DFT results

tetragonal Ba₃TiS₅(001) covered by C11b TaNi₂(001)
functional: r²SCAN+rVV10 with HSE06 band edges
remark: this method failed a lab check: a barrier's change between two metals on one substrate
electron barrier: 0.58 eV
hole barrier: 1.62 eV

Re–GaSb(110) interface
functional: r²SCAN with HSE06 band edges
remark: this method failed a lab check: a barrier's change between two contacts on one III–V crystal; this method failed a lab check: a barrier's change between two nitrides or other such compounds on Si or Ge
electron barrier: 0.28 eV
hole barrier: 0.26 eV

orthorhombic BaZnOS(110) covered by tetragonal NbRu(101)
functional: r²SCAN+rVV10 with HSE06 band edges
remark: this method failed a lab check: a barrier's change between two metals on one substrate
electron barrier: 1.49 eV
hole barrier: 1.89 eV

Cu(001) on Ga2O3(010) (β-gallia structure)
functional: r²SCAN+rVV10 with HSE06 band edges
electron barrier: 1.26 eV
experiment: Cu on Ga2O3 (β): Schottky barrier for electrons 1.13 eV (n-type, doping 5-8E18 per cm3, e-beam evaporated contact, ideality factor 1.53, I-V)

Rh₂Si–6H-SiC(0001̄) interface
functional: r²SCAN with HSE06 band edges
remark: this method failed its lab check
electron barrier: 1.03 eV
hole barrier: 1.88 eV

monoclinic As₂Se₃(010) covered by rutile-type RuO₂(100)
functional: r²SCAN+rVV10 with HSE06 band edges
remark: this method failed a lab check: a barrier's change between two metals on one substrate
electron barrier: 1.52 eV
hole barrier: 0.44 eV

Sn-terminated orthorhombic perovskite-type CaSnO₃(010)–Cu(001) interface
functional: r²SCAN+rVV10 with HSE06 band edges
electron barrier: 1.30 eV

cubic ZnS(100) covered by monoclinic Ni₃Sn₄(100)
functional: r²SCAN+rVV10 with HSE06 band edges
remark: this method failed a lab check: a barrier's change between two metals on one substrate
electron barrier: 1.54 eV
hole barrier: 1.86 eV

TiRh3 on InGaP2(110)
functional: r²SCAN with HSE06 band edges
remark: this method failed its lab check
electron barrier: 0.84 eV
hole barrier: 0.90 eV

antifluorite-type Li₂O(111)–Zr(0001) interface
functional: r²SCAN+rVV10 with HSE06 band edges
electron barrier: 4.04 eV

WC–4H-SiC(0001) interface
functional: r²SCAN with HSE06 band edges
remark: this method failed its lab check
electron barrier: 1.81 eV
hole barrier: 1.33 eV
experiment: WC on SiC (4H): Schottky barrier for electrons 1.12 eV (as-deposited contact, average, forward I-V); WC on SiC (6H): Schottky barrier for holes 1.81 eV (p-type, contact deposited at 900 C)

LaGe–diamond(110) interface
functional: r²SCAN with HSE06 band edges
remark: this method failed its lab check
electron barrier: 4.00 eV
hole barrier: 1.29 eV